Calculated properties

At the PBEsol level, N_{Ge}-N_{Ge} in diamond-cubic Ge (space group #227) (at the measured lattice, charge 0, D3d symmetry, local vibrational mode: the 2nd highest of 3, shared by the defect's N and N, 2-fold degenerate) (remark: the cell may be too small) shows a harmonic vibrational frequency (64-site supercell, single k-point) of 573 cm^-1.
According to HISS, Ga_{Si}-B_{Si} in diamond cubic Si (space group #227) (spin-polarized, total moment 1 μB at charge state -1 and 0 μB at charge state -2) (remark: the pair isn't bound at some charges) has a mass-weighted atomic displacement between the relaxed -1 and -2 charge states of 1.83 amu^½ Å and a ΔR_max between charge states -1 and -2 of 0.18 Å.